DFT results

Compound; System; Theory; Remark; ¹⁷O quadrupolar coupling constant C_Q [MHz]; η (EFG)
amorphous InGaZnO4 with a low mass density of 4.75 g cm⁻³; "O atom (bonded to 1 In, 1 Ga and 1 Zn; 3.96 Å from the defect) at an O vacancy (charge +2; the missing O was bonded to 1 In and 3 Zn; nearest metals In at 2.0 Å, Zn at 2.0 Å, Zn at 2.3 Å, Zn at 3.1 Å and Zn at 3.2 Å)"; DFT-r2SCAN; "such values missed their lab check; a learned potential made the glass"; 3.95; 0.31